Calculated properties

Calculations on monoclinic Na₆Lu₈O₁₂(O₂)₃ (No. 14) with r²SCAN yield a bulk elastic modulus of 107 GPa.
With r²SCAN, we obtain for orthorhombic Hf₂AlSi₂ (No. 71) a bulk elastic modulus of 148 GPa.
With r²SCAN+rVV10, we obtain for monoclinic TeSe₂ (No. 5) a bulk elastic modulus of 22 GPa.
With r²SCAN, we obtain for tetragonal ErFe₂Ga₂C (No. 123) a bulk elastic modulus of 129 GPa.
Calculations on monoclinic CaDy₃WMn₃B₁₆ (No. 6) with r²SCAN yield a bulk elastic modulus of 202 GPa.
With r²SCAN, we obtain for orthorhombic Hf₃MoC₄ (No. 65) a bulk elastic modulus of 270 GPa.
Calculations on hexagonal Ti₅BeSb₃ (No. 193) (no spin) with r²SCAN+rVV10 yield a bulk elastic modulus of 130 GPa.
Calculations on tetragonal LiCdZnInTe₄ (No. 82) with r²SCAN yield a bulk elastic modulus of 35 GPa.
Calculations on rhombohedral Cu₄Re₆Te₃S₈ (No. 167) with r²SCAN yield a bulk elastic modulus of 48 GPa.
With r²SCAN, we obtain for hexagonal Hf₂ZrO₃ (No. 189) a bulk elastic modulus of 222 GPa.
Calculations on monoclinic NaNi₃O₆ (No. 12) with r²SCAN+U yield a bulk elastic modulus of 75 GPa.
With PBEsol, we obtain for hexagonal Sc₂AsTe (No. 194) a bulk elastic modulus of 83 GPa.